Calculated properties

Calculations on tetragonal Al₅CuW₂ in P4̄m2 with r2SCAN yield a volume of 14 Å³/atom.
With r2SCAN, we obtain for monoclinic ordered Mg₀.₅Zn₀.₅Br₂ in P2/m a shear modulus of 9 GPa and a Young's modulus of 22 GPa.
With r2SCAN+rVV10, we obtain for cubic AlBe₄Ir in F4̄3m a density of 7.53 g/cm³, an energy above competing phases of -182 meV/atom and a cohesive energy of 5.10 eV/atom.
With r2SCAN+U, we obtain for FeO in Immm (remark: the magnetic order is undecided) a net moment of 0.0 μB/atom.
Calculations on CuBTe2 in I-42d (carriers: holes) with PBEsol, with the gap widened to HSE06's yield an electronic permittivity with the gap widened to HSE06's of 10.6 and a static permittivity with the gap widened to HSE06's of 10.9.
With r2SCAN, we obtain for rhombohedral CaTiO₃ (calcium titanate) in R3c a largest coupling of a longitudinal thickness vibration of 30.9 %, a largest longitudinal piezoelectric strain coefficient of 40.3 pC/N, a largest longitudinal piezoelectric stress coefficient of 5.91 C/m², a largest transverse coefficient e31,f of a clamped film of 4.22 C/m², a largest longitudinal piezoelectric voltage coefficient of 59.7 mV m/N and a largest harvesting figure e31,f²/ε of 24.3 GPa.
With r2SCAN+rVV10, we obtain for monoclinic Sn₄Tl₃CsS₆ in P2₁ a Debye mean of the sound speeds of 1.12 km/s, a highest sound speed in any direction of 2.86 km/s, a lowest sound speed in any direction of 0.46 km/s, an acoustic impedance of a polycrystal of 12.6 MRayl and a least lattice thermal conductivity at 300 K by Cahill's model of 0.25 W/(m K).
With r2SCAN0, we obtain for Ge2Si5As5 in P2/m a calculated band gap of 2.6 eV.
Calculations on orthorhombic YSbO₃ in Pnma with r2SCAN+rVV10 yield a net moment of 0.0 μB/atom.
Calculations on orthorhombic Zr₃Se₄ in Cmmm with r2SCAN yield a bulk modulus of 86 GPa.
With MPB, on r2SCAN+rVV10 with the gap of G0W0 from r2SCAN, we obtain for orthorhombic ZrLa₂S₅ in Pnma (gap: G0W0) a shortest wavelength at which a waveguide's dispersion is anomalous of 698 nm.
Calculations on hexagonal CuSrSb in P6₃/mmc with r2SCAN+rVV10 yield a bulk modulus of 56 GPa.
Calculations on Mn3Pt in P63/mmc with r2SCAN yield a density of 10.27 g/cm³, an energy above competing phases of 24 meV/atom, a cohesive energy of 4.30 eV/atom and a states at Fermi level of 0.48 per eV per atom.
Calculations on tetragonal Ta₂Se in P4/mmm with r2SCAN yield an energy of formation of -0.5 eV/atom.
Calculations on MgTi5B4N4 in R-3m (spin-orbit: if heavy) with phonons alone in r2SCAN, at 300 K yield a phonon-limited resistivity at 300 K in r2SCAN, with any correction for spin-orbit coupling of 63.62 μΩ cm and a mean free path of electrons at 300 K in r2SCAN, with any correction for spin-orbit coupling of 3.2 nm.
With Boltzmann equation in PET-MAD, on a structure that the potential relaxed and DFT didn't, we obtain for Co2OsGe4 in I41/a (temperature: 300) a share of the lattice thermal conductivity that is tunnelling between modes at 300 K by the Boltzmann equation in a learned potential of 14.00 %, a share of the heat-carrying phonons' scattering that is by four-phonon collisions at 300 K by the Boltzmann equation in a learned potential of 16.0 %, a free path beyond which half of the heat is carried at 300 K by the Boltzmann equation in a learned potential of 16.6 nm, a lattice thermal conductivity along a at 300 K by the Boltzmann equation in a learned potential of 2.41 W/(m K), a lattice thermal conductivity along b at 300 K by the Boltzmann equation in a learned potential of 2.41 W/(m K) and a lattice thermal conductivity along c at 300 K by the Boltzmann equation in a learned potential of 2.17 W/(m K).
Calculations on rhombohedral Ni₂HgO₃ in R3̄m (temperature: 300) with Boltzmann equation in PET-OMat, on a structure that the potential relaxed and DFT didn't yield a share of the lattice thermal conductivity that is tunnelling between modes at 300 K by the Boltzmann equation in a learned potential of 1.20 %, a share of the heat-carrying phonons' scattering that is by four-phonon collisions at 300 K by the Boltzmann equation in a learned potential of 7.6 %, a free path beyond which half of the heat is carried at 300 K by the Boltzmann equation in a learned potential of 53.2 nm, a lattice thermal conductivity along a at 300 K by the Boltzmann equation in a learned potential of 11.94 W/(m K), a lattice thermal conductivity along b at 300 K by the Boltzmann equation in a learned potential of 11.94 W/(m K) and a lattice thermal conductivity along c at 300 K by the Boltzmann equation in a learned potential of 15.60 W/(m K).
With r2SCAN+U, we obtain for SnV3O8 in P1 a largest atomic moment of 0.85 μB, a magnetisation of 0.28 T and a lead of parallel spins over the best other order of 5 meV per magnetic atom.
Calculations on tetragonal GaIn₄Ru₂₀Sc₁₅ in I4/m with r2SCAN yield an energy of formation of -0.5 eV/atom.
Calculations on monoclinic Cd₂MgPI₃ in Pm with ensemble Monte Carlo (on r2SCAN's valleys corrected by HSE06) yield a fall of the electrons' velocity between the field of its maximum and twice that field of 30 %, a maximum drift velocity of electrons of 1.16 10⁷ cm/s, a field at which electrons reach 90% of their maximum velocity of 43 kV/cm, an electron mobility along the field by Monte Carlo of 270 cm²/(V s), a field at the electrons' peak velocity of 58 kV/cm and a mean energy of electrons at 100 kV/cm of 0.583 eV.
Calculations on tetragonal In₄As₃Se in I4̄2m with r2SCAN+rVV10 yield a volume of 30 Å³/atom.
Calculations on tetragonal Ti₂Sr₂O₅ in P4/mmm with r2SCAN+U yield an energy of formation of -3.2 eV/atom.
Calculations on rhombohedral Mn₉Sc₂Ho in R3̄m with r2SCAN yield a shear modulus of 53 GPa and a Young's modulus of 123 GPa.
Calculations on tetragonal CuLaSbO in P4/nmm with r2SCAN+rVV10 yield a net moment of 0.0 μB/atom.